First-principles data

We ran HSE06 on r2SCAN+rVV10 cells on amorphous silicon oxycarbide with 9% C and no H (remark: the glass is a bond-switching model) and found that its calculated HOMO–LUMO gap including tail states is 6.15 eV.

We ran DD-PBE0 on a-InTaO_x (In:Ta = 5:1) (remark: a learned potential made the glass; not checked against measurements; larger cells give narrower gaps) and found that its calculated gap with band-tail states included is 3.25 eV.